{"compound": "thermal ALD of Ni2Si on Ni-terminated δ-Ni2Si(100) (axes b < a < c) from Ni(iPr-amd)2, then SiH2Cl2", "system": "doses: 10 Pa for 2 s then 100 Pa for 10 s, with 5 s purges, iPr-amd: N,N'-diisopropylacetamidinate", "method": "a mean-field microkinetic model on RPBE//rev-vdW-DF2 (worse than guessing on published processes)", "remark": "this model missed its lab check; growth from the precursor alone may be false; the model has no sink for the precursor's carbon, so any that stays limits growth; some by-products' volatility is assumed; no growth of Ni2Si; that may be false, as this functional puts deposition too far uphill; not yet steady", "net areal density of Ni atoms added per cycle at 400 °C [atoms/nm²]": 0.00, "net areal density of Si atoms added per cycle at 400 °C [atoms/nm²]": 0.0082}
{"compound": "thermal ALD of NiSi on Ni/Si-terminated NiSi(111) from Ni(tmeda)Cl2, then SiH3N(CH3)2", "system": "doses: 10 Pa for 2 s then 100 Pa for 10 s, with 5 s purges, tmeda: tetramethylethylenediamine", "method": "a mean-field microkinetic model on optB88-vdW//rev-vdW-DF2 (worse than guessing on published processes)", "remark": "this model missed its lab check; growth from the precursor alone may be false; the model has no sink for the precursor's carbon, so any that stays limits growth; some by-products' volatility is assumed; no growth of NiSi; that may be false, as this functional puts deposition too far uphill; not yet steady", "net areal density of Ni atoms added per cycle at 100 °C [atoms/nm²]": 0.060, "net areal density of Si atoms added per cycle at 100 °C [atoms/nm²]": 0.030}